gas-phase dissociative ionization e⁻ + FeCpCl(CO)2 → FeCpCl(CO) + CO⁺ + 2 e⁻
functional: B2GP-PLYP-D3(BJ)//ωB97X-D3(BJ)
remark: not checked against measurements; a ground state's spin is unsure
thermochemical threshold energy at 0 K: 15.53 eV

gas-phase dissociative ionization e⁻ + TiCl3(OMe) → TiCl3⁺ + OCH3 + 2 e⁻
functional: PBE0-D3(BJ)//ωB97X-D3(BJ)
remark: not checked against measurements
thermochemical threshold energy at 0 K: 12.85 eV

gas-phase reaction e + SiH₃I → SiH₃ + I⁺ + 2e
functional: CCSD(T)//ωB97X-D3(BJ)
remark: not checked against measurements
thermochemical threshold energy at 0 K: 13.32 eV

gas-phase ion-pair formation e⁻ + InH2(OSiMe3) → InH(OSiMe3)⁺ + H⁻ + e⁻
functional: B2GP-PLYP-D3(BJ)//ωB97X-D3(BJ)
remark: not checked against measurements
thermochemical threshold energy at 0 K: 9.07 eV

polar dissociation of an isolated SiOBr₂ molecule to SiOBr⁺ and Br⁻ by electron impact
functional: PBE0-D3(BJ)//ωB97X-D3(BJ)
remark: not checked against measurements
thermochemical threshold energy at 0 K: 9.43 eV

gas-phase ion-pair formation e⁻ + ZrCpH3 → ZrCpH2⁺ + H⁻ + e⁻
functional: CCSD(T)//ωB97X-D3(BJ)
remark: not checked against measurements
thermochemical threshold energy at 0 K: 8.70 eV

gas-phase dissociative electron attachment e⁻ + CuF(dmap) → Cu(dmap) + F⁻, dmap: 1-dimethylamino-2-propoxo
functional: r²SCAN-D4//ωB97X-D3(BJ)
remark: not checked against measurements
thermochemical threshold energy at 0 K: 1.60 eV

polar dissociation of an isolated SbH₂Br molecule to SbH₂⁺ and Br⁻ by electron impact
functional: r²SCAN-D4//ωB97X-D3(BJ)
remark: not checked against measurements
thermochemical threshold energy at 0 K: 8.25 eV